Computed values

With r2SCAN meta-GGA, we obtain for an In atom (bonded to 5 O; 3.78 Å from the defect) at interstitial H (charge -1; as a hydroxyl; nearest metals Zn at 2.3 Å, Zn at 2.6 Å, In at 2.9 Å, In at 3.0 Å and In at 3.3 Å) in underdense amorphous InGaZnO<sub>4</sub> of density 5.24 g/cm³ (remark: not checked against measurements; a learned potential made the glass; metals trap two of the electrons, and in HSE06 such forms are almost never as stable as charge +1; without the cell's charged background, about 0.2 eV higher per unit of positive charge; with the core hole its sign may differ) an initial-state indium 1s core-electron binding energy minus its mean value in the film without defects of -0.10 eV and an In 1s BE shift (initial state only, same atom, defective minus pristine) of 0.09 eV.